First-principles data

## Pb8SSe6Te in #65, Cl_Se (site 2 of 2), on 1 of 12 sublattice sites
r2SCAN meta-GGA results
substitution energy: -0.15 eV

## YPtAu2 in I-4m2, neutral Pt-on-Au antisite (site 1 of 2), 36-atom cell, from the pure elements
r2SCAN meta-GGA results
formation energy: -0.61 eV

## PdAuIn4 in P4/mmm, neutral Au-on-Pd antisite, 24-atom cell, from the pure elements
DFT-LDA results
remark: doubtful: it includes the strain energy of another functional's geometry
formation energy: 0.51 eV

## SrPdSb in I41md, Ca substituting for Sr, 1 in 10
r2SCAN+D3(BJ) results
substitution energy: 0.24 eV